Computed values

zinc blende Al0.75Sc0.25N with Ge on 12.5% of the cation sites and compensating vacancies on 4.17% of the cation sites, stress-free, one quasi-random Al28Sc12Ge6N48 cell / HSE06 on r2SCAN+rVV10 geometries (remark: not checked against measurements) / valence band offset relative to the wurtzite phase (anion-aligned) 0.26 eV / shift of the conduction band minimum from its wurtzite-phase value, referenced to the anions -0.67 eV
layered hexagonal (held flat) Zn0.67Mg0.33O with uncompensated vacancies on 6.25% of the O sites, stress-free, one quasi-random Zn32Mg16O45 cell / HSE06 on r2SCAN+rVV10 geometries (remark: not checked against measurements) / valence band offset relative to the wurtzite phase (anion-aligned) 0.83 eV / shift of the conduction band minimum from its wurtzite-phase value, referenced to the anions 0.02 eV
rock salt ZnO with Mg on 50% of the cation sites, stress-free, one quasi-random Zn24Mg24O48 cell / HSE06 on r2SCAN+rVV10 geometries (remark: not checked against measurements) / valence band offset relative to the wurtzite phase (anion-aligned) 0.48 eV / shift of the conduction band minimum from its wurtzite-phase value, referenced to the anions 0.85 eV
In-doped layered hexagonal Al0.67Sc0.33N (8.33% of cation sites, layers held flat), σ = 0, single SQS configuration, Al28Sc16In4N48 / HSE06 on r2SCAN+rVV10 geometries (remark: not checked against measurements) / valence band offset relative to the wurtzite phase (anion-aligned) 1.16 eV / shift of the conduction band minimum from its wurtzite-phase value, referenced to the anions -0.21 eV